As2TaNb3Ge4Sb2 in I4mm was studied in PBEsol, where its calculated energy gap equals 0.00 eV.